Calculations on CrAl3 (space group I4/mmm, #139) with r²SCAN yield a Cr 3d partial density of states at the Fermi level per eV per Cr atom of 0.56 and an Al 3p partial density of states at the Fermi level per eV per Al atom of 0.13.